When Si<sub>Co</sub> (next to 3 B) in τ-Co<sub>23</sub>B<sub>6</sub> (1 out of 23) is calculated with r²SCAN+rVV10, the near-Fermi-level density of states (DOS, window half-width ≈ 0.4 eV) is 0.856 states/eV per atom, the spin polarization near the Fermi level is -60.78 %, the total spin magnetic moment of the cell is 32.72 μ_B and the maximum site-projected spin moment is 2.285 μ_B.
We ran HSE06 on Bi substituting for Te in SnTe2 [C2/m] (1 in 16) and found that its near-Fermi-level density of states (DOS, window half-width ≈ 0.4 eV) is 0.513 states/eV per atom.
We ran r²SCAN-L on neutral Sb<sub>In</sub> in Au<sub>2</sub>InSb [P-6m2, #187] (periodic cell with 32 atoms) and found that its near-Fermi-level density of states (DOS, window half-width ≈ 0.4 eV) is 0.408 states/eV per atom.
When neutral Pd<sub>Ga</sub> in Ga<sub>2</sub>PdRu [Fm-3m, #225] (periodic cell with 32 atoms) is calculated with MS0, the near-Fermi-level density of states (DOS, window half-width ≈ 0.4 eV) is 0.371 states/eV per atom.
When Pt<sub>Sn</sub> in SnCu<sub>3</sub> [P6<sub>3</sub>/mmc, #194] (1 out of 6) is calculated with LDA, the near-Fermi-level density of states (DOS, window half-width ≈ 0.4 eV) is 0.313 states/eV per atom.
When neutral Pd<sub>Au</sub> (site 2 of 2) in Ag<sub>5</sub>Au<sub>4</sub>Pd [P4/mmm, #123] (periodic cell with 40 atoms) is calculated with OFR2, the near-Fermi-level density of states (DOS, window half-width ≈ 0.4 eV) is 0.329 states/eV per atom.
When Mn<sub>Ru</sub> in Ga<sub>3</sub>PtRu<sub>2</sub> [P4/mmm, #123] (1 out of 8) is calculated with BEEF-vdW, the near-Fermi-level density of states (DOS, window half-width ≈ 0.4 eV) is 0.389 states/eV per atom, the spin polarization near the Fermi level is -13.95 %, the total spin magnetic moment of the cell is 3.455 μ_B and the maximum site-projected spin moment is 3.092 μ_B.
We ran WC on Lu substituting for Sc in ScTi3 [P63/mmc] (1 in 6) and found that its near-Fermi-level density of states (DOS, window half-width ≈ 0.4 eV) is 1.305 states/eV per atom.
We ran HSE06 on Co<sub>Ru</sub> (site 4 of 9) in Ir<sub>5</sub>Ru<sub>9</sub> [P3m1, #156] (11.1% Co-doped) and found that its near-Fermi-level density of states (DOS, window half-width ≈ 0.4 eV) is 0.672 states/eV per atom, its spin polarization near the Fermi level is -2.66 % and its maximum site-projected spin moment is 2.345 μ_B.
We ran r2SCAN on neutral Ba<sub>i</sub> in LaBaTe<sub>2</sub> [R3m, #160] (periodic cell with 28 atoms) and found that its near-Fermi-level density of states (DOS, window half-width ≈ 0.4 eV) is 0.564 states/eV per atom.
When In<sub>Al</sub> (next to 4 N) in Al<sub>5</sub>N<sub>4</sub>As [Cm, #8] (1 out of 15) is calculated with SOGGA, the near-Fermi-level density of states (DOS, window half-width ≈ 0.4 eV) is 0.090 states/eV per atom.
When Lu<sub>U</sub> in USi<sub>3</sub> (uranium trisilicide) [Pm-3m, #221] (1 out of 8) is calculated with HSE06, the near-Fermi-level density of states (DOS, window half-width ≈ 0.4 eV) is 0.461 states/eV per atom.